Calculated properties

| Compound | Space group | System | Functional | Remark | Result |
|---|---|---|---|---|---|
| HfTi5Sn4 | P4/m | +0.75% biaxial strain in the (001) plane | r2SCAN | - | near-Fermi-level density of states (DOS, window half-width ≈ 0.2 eV) 0.842 states/eV per atom; strain energy Es 1.068 meV atom⁻¹; average of the two in-plane principal stresses (tension taken as positive) 1.496 GPa |
| TaNbZn6 | P4/mmm | - | HSE12s | - | near-Fermi-level density of states (DOS, window half-width ≈ 0.2 eV) 0.291 states/eV per atom |
| Pb2MgZnTe4 | Pmmm | - | r2SCAN | - | near-Fermi-level density of states (DOS, window half-width ≈ 0.2 eV) 0.181 states/eV per atom |
| rhombohedral Pt2NiRu3 | R3m, no. 160 | in the unit cell of Pt2NiAl3 | r2SCAN | - | near-Fermi-level density of states (DOS, window half-width ≈ 0.2 eV) 1.130 states/eV per atom |
| orthorhombic Mn2Pd3Ni3 | Pmmm, no. 47 | - | r2SCAN | - | near-Fermi-level density of states (DOS, window half-width ≈ 0.2 eV) 0.587 states/eV per atom; spin polarization near EF -51.22 %; isotropic shear modulus μ (Hill approximation) 77.40 GPa; E_Hill 201.6 GPa; maximum local spin moment 3.977 Bohr magnetons; νH 0.302 |
| tetragonal Ir8CuAg | P4/m, no. 83 | - | PBEsol | - | near-Fermi-level density of states (DOS, window half-width ≈ 0.2 eV) 0.893 states/eV per atom |
| rhombohedral Fe4CoSn2 | R-3m, no. 166 | - | r2SCAN | - | near-Fermi-level density of states (DOS, window half-width ≈ 0.2 eV) 0.437 states/eV per atom; spin polarization near EF -33.39 %; maximum local spin moment 2.839 Bohr magnetons |
| trigonal TiRe2S4Se2 | P3m1, no. 156 | - | LDA | - | near-Fermi-level density of states (DOS, window half-width ≈ 0.2 eV) 0.580 states/eV per atom |
| LaMn2Sn2 | I4/mmm | - | HSE06 | - | near-Fermi-level density of states (DOS, window half-width ≈ 0.2 eV) 0.490 states/eV per atom; maximum local spin moment 4.349 Bohr magnetons |
| monoclinic Ca2N2Br | C2/c, no. 15 | - | HSE06 | doubtful: the average over energy may be far from the value at the Fermi level itself, and can even change the other way | near-Fermi-level density of states (DOS, window half-width ≈ 0.2 eV) 0.123 states/eV per atom |
| orthorhombic CaCuO2 | Cmmm, no. 65 | - | r2SCAN | - | near-Fermi-level density of states (DOS, window half-width ≈ 0.2 eV) 0.273 states/eV per atom; isotropic shear modulus μ (Hill approximation) 48.63 GPa; E_Hill 129.6 GPa; νH 0.333; polycrystalline longitudinal elastic wave velocity vl 6.349 km s⁻¹; transverse sound velocity vt of the polycrystalline aggregate 3.177 km s⁻¹ |
| bcc vanadium | - | biaxially strained by -1% in the (111) plane | r2SCAN | - | near-Fermi-level density of states (DOS, window half-width ≈ 0.2 eV) 1.693 states/eV per atom; mean carrier speed at the Fermi energy 4.089 10⁵ m/s; strain energy Es 0.785 meV atom⁻¹; average of the two in-plane principal stresses (tension taken as positive) -1.069 GPa |